{"compound": "IrRh2Co4", "space_group": "Imm2", "method": "DFT (r2SCAN)", "density of electronic states g(E) within roughly 0.4 eV on either side of the Fermi level [states/eV per atom]": 1.040, "spin polarisation near the Fermi level [%]": -36.26, "maximum local spin moment [μ_B]": 2.129}
{"compound": "chalcopyrite AgAlTe₂", "system": "Ta dopant on an Al site, 1 in every 8 substituted", "experiment": "undoped AgAlTe2 (chalcopyrite, I-42d): band gap 2.27 eV (direct)", "method": "hybrid DFT (HSE06)", "computed largest energy gap near the Fermi level [eV]": 1.153, "computed energy gap between occupied and unoccupied states [eV]": 1.153, "total magnetic moment per cell [μ_B]": 2, "maximum local spin moment [μ_B]": 1.335}
{"compound": "Cu₂HgSiS₂Te₂", "space_group": "C2", "system": "Zn dopant on a Cu site, 1 in every 8 substituted", "method": "PET-MAD-S 1.6 (machine-learned potential)", "substitution energy E_sub [eV]": -0.31}
{"compound": "Ag5Au3Sn", "space_group": "Imm2", "method": "DFT (r2SCAN)", "average volume per atom [A^3/atom]": 18.0}
{"compound": "Nb₂TiSe₆", "system": "P dopant on a Se site (next to 1 Nb and 2 Ti) in a sheet, 1 in every 18 substituted", "method": "vdW-DF-C09", "density of electronic states g(E) within roughly 0.4 eV on either side of the Fermi level [states/eV per atom]": 0.493}
{"compound": "TiV₃O₈", "space_group": "Pm", "system": "neutral vacancy on the vanadium sublattice (site 1 of 3), supercell size: 24 atoms", "method": "HISS", "remark": "doubtful", "computed largest energy gap near the Fermi level [eV]": 2.346}
{"compound": "BiAlO₃(001) surface", "space_group": "Pcca", "system": "slab thickness = 4.9 Å", "method": "DFT (r2SCAN)", "IP [eV]": 5.05}
{"compound": "ordered Ge₀.₇₅Si₀.₂₅", "space_group": "Pmma", "system": "C dopant on a Ge site (site 1 of 3), 1 in every 24 substituted", "method": "DFT (r2SCAN)", "computed energy gap between occupied and unoccupied states [eV]": 0.141}
{"compound": "CaCu₂As₂(100) surface", "space_group": "P4/nmm", "system": "slab thickness = 4.1 Å", "method": "DFT (PBEsol)", "work function φ [eV]": 4.12}
{"compound": "Ti₂Cr₂GaS₈", "space_group": "Imm2", "system": "neutral vacancy on the Ti sublattice, 26-site supercell, all Δμ = 0 relative to the elemental phases", "method": "hybrid DFT (HSE06)", "remark": "doubtful: it includes the strain energy of another functional's geometry", "defect formation enthalpy ΔH_f [eV]": 6.69}
{"compound": "MgLa2Co2", "space_group": "Immm", "system": "(010) surface, 11.4 Å film", "method": "AM05", "work function φ [eV]": 2.64}
{"compound": "ZrPd5Ga", "space_group": "P4/mmm", "method": "revTPSS", "density of electronic states g(E) within roughly 0.4 eV on either side of the Fermi level [states/eV per atom]": 0.207}
{"compound": "Y₄AgZn(110) surface", "space_group": "P4/mmm", "system": "slab thickness = 12.5 Å", "method": "hybrid DFT (HSE06)", "remark": "doubtful: it includes the strain energy of another functional's geometry", "surface energy [J/m²]": 0.99}
{"compound": "PdNiGe", "space_group": "P6̄2m", "method": "MACE-MPA-0 (machine-learned potential)", "softest optical mode frequency at q = 0 (negative if unstable) [cm-1]": 87.72}
{"compound": "ScPdIn5", "space_group": "P4/mmm", "method": "DFT (r2SCAN)", "a-axis length [Å]": 4.644, "lattice parameter c [Å]": 7.240}
{"compound": "InAl2BP4", "space_group": "R3m", "method": "hybrid DFT (HSE06)", "computed largest energy gap near the Fermi level [eV]": 0.889, "computed energy gap between occupied and unoccupied states [eV]": 0.889}
{"compound": "NaLiNb₂Se₄(101̄0) surface", "space_group": "P3̄m1", "system": "slab thickness = 15.1 Å", "method": "DFT (r2SCAN)", "work function φ [eV]": 4.46}
{"compound": "MnNi14Sn", "space_group": "P4/mmm", "system": "neutral Ni vacancy (site 2 of 5), 32-atom cell", "method": "DFT (r2SCAN)", "density of electronic states g(E) within roughly 0.4 eV on either side of the Fermi level [states/eV per atom]": 0.951, "spin polarisation near the Fermi level [%]": -61.87, "total magnetic moment per cell [μ_B]": 24.15, "maximum local spin moment [μ_B]": 3.760}
{"compound": "LaFe2PN", "space_group": "Cmcm", "method": "r2SCAN+rVV10", "density of electronic states g(E) within roughly 0.2 eV on either side of the Fermi level [states/eV per atom]": 0.656}
{"compound": "orthorhombic AgCNS", "space_group": "Pnnm", "system": "Sn substituting for Ag, 1 in 8", "method": "GAM", "remark": "doubtful: it includes the strain energy of another functional's geometry", "substitution energy E_sub [eV]": 1.01}
{"compound": "ZrTiGe(101̄0) surface", "space_group": "P6̄2m", "system": "slab thickness = 12.2 Å", "method": "DFT (r2SCAN)", "surface energy [J/m²]": 2.30}
{"compound": "ordered Hf₀.₂Zr₀.₈N", "space_group": "I4/mmm", "system": "Ti dopant on a Zr site (site 1 of 2), x_Ti = 25%", "method": "DFT (r2SCAN)", "a-axis length [Å]": 3.193, "lattice parameter c [Å]": 22.61, "⟨d⟩ from the doped site to its 6 NNs [Å]": 2.238, "relative change in volume per atom [%]": -3.532}
{"compound": "BaZnAl₃", "space_group": "I4̄m2", "method": "DFT (PBEsol)", "average volume per atom [A^3/atom]": 22.4}
{"compound": "Nb₂RhCo(110) surface", "space_group": "P4/mmm", "system": "slab thickness = 5.9 Å", "method": "r2SCAN-L", "remark": "doubtful: it includes the strain energy of another functional's geometry", "surface energy [J/m²]": 2.32}